DFT results

| crystal | space group | system | method | remark | result |
|---|---|---|---|---|---|
| PdCl2 | - | neutral Pd-on-Cl antisite in a sheet, 36-atom cell | HSE06 hybrid DFT | - | geometric thickness (center to center of the outermost atoms) 2.872 Å; average outward displacement of the defect's nearest neighbors 0.122 Å; maximum atomic displacement in the host lattice 0.336 Å |
| CdSiSb$_2$ | I$\bar{4}$2d | - | HSE12 | - | computed band gap 1.12 eV |
| HfTiAuCu | P4mm | - | HSE06 hybrid DFT | - | electronic DOS in a window of about ±0.4 eV centered on the Fermi energy 0.421 states/eV per atom |
| tristrontium dibismuthide | P$\bar{3}$m1 | $\mathrm{Sn_{Bi}}$ defect, site fraction 1/12 | r2SCAN+D3(BJ) | doubtful: the moment doesn't fit the electron count, so bands are partly filled on this k-mesh | total spin magnetic moment of the cell 0.896 μB; maximum local spin moment 0.302 μB |
| W$_2$TaS$_3$Se$_3$ | Cm | free-standing 2D crystal, 3-layer slab | r2SCAN meta-GGA | - | electronic DOS in a window of about ±0.2 eV centered on the Fermi energy 0.314 states/eV per atom |
| V5Se4 | I4/m | Lu substituting for V (12-fold site), 1 in 15 | DFT (PBEsol) | - | electronic DOS in a window of about ±0.4 eV centered on the Fermi energy 0.742 states/eV per atom |
| Co$_2$WTi$_3$ | P4/mmm | neutral $\mathrm{v_{Co}}$ defect, supercell size: 24 atoms, reference: pure elements | r2SCAN+rVV10 | - | defect formation enthalpy ΔH$_f$ 1.74 eV |
| Ge$_2$BiSb$_3$Te$_8$ | Cm | neutral $\mathrm{v_{Te}}$ defect (site 4 of 8), supercell size: 42 atoms, reference: pure elements | HSE06 hybrid DFT | doubtful: it includes the strain energy of another functional's geometry | defect formation enthalpy ΔH$_f$ 1.68 eV |
| BiGaPt$_2$Zr$_2$ | I$\bar{4}$2d | $\mathrm{Si_{Ga}}$ defect, site fraction 1/4 | r2SCAN meta-GGA | - | ΔE$_{sub}$ 0.82 eV |
| Al$_5$Co$_2$Rh$_2$Ru(010) surface | Cm | 4.1 Å thick | DFT (PBEsol) | - | vacuum work function 4.73 eV |
| Ga2AlP2Sb | Cm | (010) surface, 4.0 Å film | TASK | - | computed direct band gap 2.533 eV |
| IrLa$_2$NaO$_6$ | P2$_1$/c | neutral $\mathrm{v_{O}}$ defect (site 3 of 3), periodic cell with 40 atoms | vdW-DF2 | - | total spin magnetic moment of the cell 6 μB; maximum local spin moment 0.957 μB |
| RuIr6Ga | P4/mmm | neutral B interstitial, 32-atom cell, from the pure elements | rev-vdW-DF2 | doubtful: it includes the strain energy of another functional's geometry | defect formation enthalpy ΔH$_f$ 0.61 eV |
| Nb$_5$Se$_4$(101) surface | I4/m | 9.7 Å thick | SG4 | - | electronic DOS in a window of about ±0.2 eV centered on the Fermi energy 0.707 states/eV per atom |
| Al$_3$InAs$_4$ | I2$_1$2$_1$2$_1$ | neutral $\mathrm{As_{In}}$ defect, supercell size: 32 atoms, reference: pure elements | HSE06 hybrid DFT | doubtful: it includes the strain energy of another functional's geometry | defect formation enthalpy ΔH$_f$ 2.13 eV |
| Bi$_4$InTe$_7$ | P$\bar{3}$m1 | $\mathrm{W_{Bi}}$ defect (site 1 of 2), x_W = 8.33% | r2SCAN+SOC | - | electronic DOS in a window of about ±0.4 eV centered on the Fermi energy 0.231 states/eV per atom |
| CuKS(001) surface | Pnma | 6.2 Å thick | DFT (PBEsol) | - | EA 1.41 eV |
| GaFe$_2$Sr$_3$O$_9$ | P$\bar{3}$m1 | substitutional vanadium impurity at the Fe site, site fraction 1/6 | r2SCAN meta-GGA | - | electronic DOS in a window of about ±0.4 eV centered on the Fermi energy 0.107 states/eV per atom; spin polarisation near the Fermi level 64.32 %; total spin magnetic moment of the cell 18 μB; maximum local spin moment 3.235 μB |
| TiAlSiN(10$\bar{1}$0) surface | P6$_3$mc | 12.3 Å thick | HSE06 hybrid DFT | doubtful: a label or description may not fit the structure that was computed | computed band gap 0.00 eV |
| IrYAsO | P4/nmm | neutral $\mathrm{N_{i}}$ defect, periodic cell with 32 atoms | r2SCAN meta-GGA | - | electronic DOS in a window of about ±0.4 eV centered on the Fermi energy 0.197 states/eV per atom |
| Ag$_4$AuPd | C2/m | - | DFT (PBEsol) | without LO-TO splitting | highest phonon wavenumber at q = 0 (without LO–TO splitting) 185 cm^-1 |
| AlRu$_4$Ti$_5$ | P4/mmm | - | MACE-MPA-0 (machine-learned potential) | - | formation enthalpy -0.67 eV per atom |
| AlGa$_4$BN$_4$Sb$_2$ | Cm | - | DFT (PBEsol) | - | V/N 14.4 A^3/atom |
| Hf4PdCu | P4/mmm | (110) surface, 11.2 Å film | N12 | - | vacuum work function 3.56 eV |
| Zn$_2$Mg$_5$Ca | Immm | - | DFT-LDA | - | electronic DOS in a window of about ±0.4 eV centered on the Fermi energy 0.372 states/eV per atom |
| X1-lanthanum oxyorthosilicate | - | $\mathrm{B_{Si}}$ defect, site fraction 1/4 | HSE06 hybrid DFT | - | length of lattice vector a 9.169 Å; b-axis lattice constant 7.709 Å; cell parameter along the c axis 6.969 Å; average nearest-neighbor distance at the 4-coordinate dopant site 1.477 Å; volume change per atom -1.346 % |
| Ni3AuSn6 | R-3m | - | DFT (PBEsol) | - | V/N 19.6 A^3/atom |
| In5GaSe3S3 | P3m1 | Te substituting for Se (site 3 of 3), 8.33% Te | TM | - | computed largest energy gap near the Fermi level 0.842 eV; computed HOMO-LUMO gap 0.842 eV |
| RhTa | P4/mmm | - | r2SCAN meta-GGA | - | V/N 15.6 A^3/atom |
| Al$_3$In$_3$PSb$_5$ | P3m1 | neutral $\mathrm{In_{Al}}$ defect (site 3 of 3), periodic cell with 36 atoms | HSE06 hybrid DFT | - | computed largest energy gap near the Fermi level 0.274 eV; computed HOMO-LUMO gap 0.274 eV |
| AlIn$_2$NiIr$_2$Ti$_3$(010) surface | Amm2 | 12.6 Å thick | r2SCAN meta-GGA | - | mean nearest-neighbour distance 2.539 Å; slab thickness between the outermost nuclei 10.68 Å; min. internuclear distance 2.382 Å |
| AlCrF$_6$(11$\bar{2}$0) surface | R$\bar{3}$ | 5.0 Å thick | r2SCAN meta-GGA | - | maximum local spin moment 2.403 μB |